DFT results

SnTiSr₂O₆ (Fm3̄m, no. 225) (biaxial ε_∥ = -2%, (001) plane) was studied in GGA-PBE, where its computed band gap equals 3.22 eV.
Within GGA-PBEsol, PtNa₂O₆ (R3̄, no. 148) (remark: doubtful) is found to have a hole mass (harmonic mean over directions) of 2.406 m_e.